Task: estimate the HSE06 result for an interstitial tungsten atom in AlInP2 (space group P-4m2, no. 115) (with the pure elements as reservoirs) (remark: a lower state may be missing; a hybrid suits this metal reservoir poorly; not checked against measurements).
Answer: formation energy with Fermi level in mid gap 4.77 eV, most stable charge with Fermi level in mid gap 1 e, formation energy with Fermi level at valence band top (charge +3) 2.71 eV, formation energy with Fermi level at valence band top (charge +2) 2.89 eV, formation energy with Fermi level at valence band top (charge +1) 3.64 eV and formation energy with Fermi level at valence band top (charge 0) 4.92 eV

Q: What does rev-vdW-DF2 with HSE06 band edges give for an interstitial nickel atom in quartz-type GeO2 (with the pure elements as reservoirs) (remark: a lower state may be missing; not checked against measurements)?
A: The formation energy with Fermi level in mid gap is 0.99 eV and the most stable charge with Fermi level in mid gap is 1 e.

Task: estimate the HSE06 result for Ir on Li's site in ferroelectric LiNbO3 (space group R3c) (with the pure elements as reservoirs) (remark: a hybrid suits this metal reservoir poorly; not checked against measurements).
Answer: formation energy with Fermi level in mid gap 3.04 eV, most stable charge with Fermi level in mid gap 2 e, formation energy with Fermi level at valence band top (charge +5) -7.38 eV, formation energy with Fermi level at valence band top (charge +4) -6.17 eV, formation energy with Fermi level at valence band top (charge +3) -4.35 eV and formation energy with Fermi level at valence band top (charge +2) -2.09 eV

Q: What does HSE06 give for substitutional germanium on the tellurium site in BiSbTe3 (space group P2/m, no. 10) (an ordered alloy, on the 2n site with 1 Sb + 2 Bi neighbours at a mean 3.04 Å, with the pure elements as reservoirs) (remark: an unsure finite-size correction; not checked against measurements)?
A: The formation energy with Fermi level in mid gap is 1.39 eV, the most stable charge with Fermi level in mid gap is -2 e, the formation energy with Fermi level at valence band top (charge 0) is 1.72 eV and the formation energy with Fermi level at valence band top (charge -2) is 2.02 eV.